DFT results

a free-standing (001) film of 6 cation layers cut from monoclinic (P21/c) ZrO2, 2×1 cell, bare, doped with 1 Ta for Zr and 1 N for O per 54 Å² cell, dopants in the outermost cation layer; r²SCAN+rVV10 (remark: not checked against measurements); solution energy for uptake of monoclinic TaON and release of monoclinic ZrO2: -0.099 eV per Ta; ΔE_vac(doped) − ΔE_vac(undoped) with ΔE_vac taken as dopant-side face minus far face: -0.26 eV
unsupported (110) slab of rutile TiO2 (space group P42/mnm) containing 6 cation layers, 2 × 1 lateral supercell, no passivation, Ta_Ti ×1 and N_O ×1 per 38 Å² cell, dopants in the outermost cation plane; r²SCAN on r²SCAN+rVV10 geometries (remark: not checked against measurements); solution energy (taking up monoclinic TaON and giving off rutile TiO2): 0.264 eV per Ta; ΔE_vac(doped) − ΔE_vac(undoped) with ΔE_vac taken as dopant-side face minus far face: -0.28 eV